With PBEsol on HSE06 geometries, we obtain for an iridium dopant on a silicon site (Ir_Si) in α-quartz silica (+2 charge state, S = 1/2, symmetry close to C2) a net spin magnetization summed over all Ir sites of 0.43 electrons, a net spin magnetization summed over all O sites of 0.56 electrons and a net spin magnetization summed over all Si sites of 0.01 electrons.
Calculations on an interstitial iridium atom (Irᵢ) in silicon-I (spin-1/2 center with charge 0, near-Cs symmetry) with PBEsol on HSE06 geometries yield a net spin magnetization summed over all Ir sites of 0.09 electrons and a net spin magnetization summed over all Si sites of 0.91 electrons.